Computed values

| compound | space group | case | method | result | experiment |
|---|---|---|---|---|---|
| V-Zn compound VZn3 | P63/mmc | on the lattice of VAu3 | r2SCAN | mean distance to the nearest neighbour 2.870 Å; mean distance from the Zn site to its 12 nearest neighbours 2.891 Å | - |
| cubic Laves phase YCo2 | - | - | PBEsol+SOC | net moment 0.5 μB per atom | YCo2 (amorphous): saturation moment per atom 1.07 μB (approximate, moment per Co atom) |
| ZrHfSe2Te2 | P2/m | +3% uniaxial strain along [100] | HISS | computed band gap 0.2 eV | - |
| LaCdPS | R-3m | on the lattice of LaZnPS | PET-MAD-S 1.6 (machine-learned potential) | elastic constant C44 32.00 GPa; Poisson's ratio (Hill average) 0.342; longitudinal speed of sound in a polycrystal 4.431 km/s; transverse speed of sound in a polycrystal 2.174 km/s; elastic Debye temperature 253.9 K | - |